[HSE06 hybrid DFT] Bi4Ga4CdTe (space group R3m), biaxially strained by +3% in the (11-20) plane: E_strained − E_unstrained = 15.23 meV atom⁻¹, mean biaxial stress (tension positive) = 2.412 GPa
[vdW-DF2] Zn4CdS3Se2 (space group R3m): average volume per atom = 24.5 A^3/atom
[HSE06 hybrid DFT] Cu10PtCo (space group C2/m), pressure: 1.5 GPa: total magnetic moment per atom = 0.16 μ_B/atom
[HSE06 hybrid DFT] BaAsH (space group R3m): calculated bandgap = 1.33 eV